As measured, InTe (I4/mcm) has a density of 6.29 g/cm³ (298 K).
Task: estimate the PBE+D3(BJ) result for InTe (space group R3m).
Answer: density 5.792 g/cm³, average nearest-neighbor distance ⟨d_NN⟩ 2.815 angstrom, cell parameter a 4.307 angstrom, c-axis lattice parameter 25.96 angstrom and avg. NN distance at the Te site (3 neighbors) 2.852 angstrom